Simulation summary

At the r2SCAN+rVV10, for the best-conducting or the mean polarisation level, ZrBe$_2$ [#191] shows an energy of the lowest-lying plasmon mode for the most conducting or the mean polarization of 5.87 eV. According to r2SCAN, LaGeSi [I41md] has a volume per atom of 23.0 Å3/atom. At the r2SCAN+rVV10 level, NaReO$_3$ [#221] (remark: the magnetic order is undecided) shows a net spin moment of 0.00 μ_B/atom. At the r2SCAN+rVV10 level, Al$_2$TeS$_2$ [#44] shows a net spin moment of 0.00 μ_B/atom.